orthorhombic CoF2 [Pbca] was studied in r2SCAN+U, where its magnetic moment per atom equals 0.0 μB/atom. cubic CoNi6Zn [Fm-3m] was studied in PBEsol, where its magnetic moment per atom equals 0.6 μB/atom. Within r2SCAN+rVV10, monoclinic LaBiZnO4 [Pc] is found to have a magnetic moment per atom of 0.0 μB/atom. Within r2SCAN+rVV10, cubic Zr(CO3)2 [Pa-3] is found to have a magnetic moment per atom of 0.0 μB/atom. Within r2SCAN+rVV10, orthorhombic Rb2PtCr2Te4 [Fmmm] is found to have a magnetic moment per atom of 0.0 μB/atom. Within r2SCAN+rVV10, orthorhombic InVO4 [Cmcm] is found to have a magnetic moment per atom of 0.0 μB/atom. Ta7MnC8 [Fm-3m] was studied in r²SCAN, where its magnetic moment per atom equals 0.0 μB/atom. Within r2SCAN+rVV10, rhombohedral Mo2MnIr9 [R-3m] is found to have a magnetic moment per atom of 0.3 μB/atom. tetragonal NiSe [P4/nmm] was studied in r2SCAN+rVV10, where its magnetic moment per atom equals 0.0 μB/atom. Bi2Ti2O7 [Fd-3m] was studied in HSE06, where its magnetic moment per atom equals 0.0 μB/atom. Within r²SCAN, tetragonal Fe6PdCuAl8 [P4/mmm] is found to have a magnetic moment per atom of 0.0 μB/atom. monoclinic NaNi3Al4O12 [C2/m] was studied in r²SCAN (remark: the magnetic order is undecided), where its magnetic moment per atom equals 0.1 μB/atom. Within r2SCAN+rVV10, monoclinic CuPdCl4 [P21/c] (remark: the magnetic order is undecided) is found to have a magnetic moment per atom of 0.2 μB/atom. hexagonal Ti3(CN2)4 [P63/mmc] was studied in r²SCAN (remark: the magnetic order is undecided), where its magnetic moment per atom equals 0.0 μB/atom. Within r²SCAN, trigonal Sc5C2 [P-3m1] (remark: the magnetic order is undecided) is found to have a magnetic moment per atom of 0.1 μB/atom. orthorhombic AlGe2MoN5 [Imm2] was studied in r²SCAN, where its magnetic moment per atom equals 0.0 μB/atom.